Simulation summary

We ran DFT (r2SCAN) on Al2SiSnSr (P3m1, no. 156) and found that its colour parameter L* is 74, its a* coordinate in CIELAB color space is 2, its yellowness (b*) is -7 and its C* (CIELAB color) is 7.
We ran r2SCAN+U on Ce4NbO10 (R-3m, no. 166) and found that its colour parameter L* is 55, its a* coordinate in CIELAB color space is 1, its yellowness (b*) is -9 and its C* (CIELAB color) is 9.
When In5Sb (Cmmm, no. 65) is calculated with DFT (r2SCAN), the colour parameter L* is 94, the a* coordinate in CIELAB color space is 0.00, the yellowness (b*) is 0.00 and the C* (CIELAB color) is 0.00.
When CuLa2Ni4P3 (P-4m2, no. 115) is calculated with DFT (r2SCAN), the colour parameter L* is 73, the a* coordinate in CIELAB color space is 2, the yellowness (b*) is 1 and the C* (CIELAB color) is 2.
When Y2AuZn (P4/mmm) is calculated with DFT (r2SCAN), the colour parameter L* is 73, the a* coordinate in CIELAB color space is 3, the yellowness (b*) is 4 and the C* (CIELAB color) is 5.
We ran DFT (r2SCAN) on Ag2BaMg3 (C2/m, no. 12) and found that its colour parameter L* is 88, its a* coordinate in CIELAB color space is 3, its yellowness (b*) is 2 and its C* (CIELAB color) is 4.
When Ni2ScZn (Fm-3m, no. 225) is calculated with DFT (r2SCAN), the colour parameter L* is 75, the a* coordinate in CIELAB color space is 4, the yellowness (b*) is -1 and the C* (CIELAB color) is 4.
We ran DFT (r2SCAN) on Au2Ga3Mg3 (Cmcm, no. 63) and found that its colour parameter L* is 83, its a* coordinate in CIELAB color space is 4, its yellowness (b*) is -2 and its C* (CIELAB color) is 4.
We ran DFT (r2SCAN) on Ag3Pd4Te (I4/mmm, no. 139) and found that its colour parameter L* is 80, its a* coordinate in CIELAB color space is 0.00, its yellowness (b*) is 6 and its C* (CIELAB color) is 6.
We ran DFT (r2SCAN) on GaGeY (I4_1md, no. 109) and found that its colour parameter L* is 78, its a* coordinate in CIELAB color space is 0.00, its yellowness (b*) is 6 and its C* (CIELAB color) is 6.
When InNi3Zn2 (P4/mmm, no. 123) is calculated with DFT (r2SCAN), the colour parameter L* is 75, the a* coordinate in CIELAB color space is 4, the yellowness (b*) is 19 and the C* (CIELAB color) is 20.
When AgGa2Al2 (R-3m) is calculated with DFT (r2SCAN), the colour parameter L* is 96, the a* coordinate in CIELAB color space is 0.00, the yellowness (b*) is 0.00 and the C* (CIELAB color) is 0.00.